Computed values

AgCuF5 in P-1 by r2SCAN meta-GGA → crystal density 4.79 g/cm³, cohesive energy 3.12 eV atom⁻¹
TlAlTe$_2$ in I4/mcm, No. 140 by r2SCAN meta-GGA → crystal density 6.31 g/cm³, cohesive energy 3.12 eV atom⁻¹